Calculations on NaTlAl2Se4 in I422 with r2SCAN, of the electrons alone, at long wavelengths yield a birefringence magnitude of 0.024 and an optical refractive index of 2.517. Calculations on Rb2ZnTe2 in Pmmn, orthorhombic with r2SCAN, of the electrons alone yield a birefringence magnitude of 0.432 and an optical refractive index of 2.130. Calculations on Ba2SrI6 in Immm, orthorhombic with r2SCAN, of the electrons alone yield a birefringence magnitude of 0.001 and an optical refractive index of 1.903. With r2SCAN, of the electrons alone, at long wavelengths, we obtain for InTeBr in P21/c a birefringence magnitude of 0.393 and an optical refractive index of 2.413. Calculations on needle-like strontium hafnium selenide with r2SCAN, of the electrons alone, at long wavelengths yield a birefringence magnitude of 0.308 and an optical refractive index of 2.782. With r2SCAN, of the electrons alone, we obtain for TlIClF in P2_1/m, monoclinic a birefringence magnitude of 0.470 and an optical refractive index of 2.041. With r2SCAN, of the electrons alone, at long wavelengths, we obtain for glaserite-type thallium molybdate in P-3m1, trigonal a birefringence magnitude of 0.005 and an optical refractive index of 2.100. With r2SCAN, of the electrons alone, at long wavelengths, we obtain for Hf2TiS6 in P-31m a birefringence magnitude of 0.969 and an optical refractive index of 3.080. Calculations on barium iodide in Fm-3m, cubic with r2SCAN, of the electrons alone yield a birefringence magnitude of 0.000 and an optical refractive index of 1.897. With r2SCAN, of the electrons alone, at long wavelengths, we obtain for tetragonal bismuth oxyiodide in P4/nmm, tetragonal a birefringence magnitude of 0.444 and an optical refractive index of 2.644. Calculations on Be2SbI in I-42d, tetragonal with r2SCAN, of the electrons alone, at long wavelengths yield a birefringence magnitude of 0.009 and an optical refractive index of 2.670. With r2SCAN, of the electrons alone, we obtain for Na2PdTe2 in Cmc2_1, orthorhombic a birefringence magnitude of 1.321.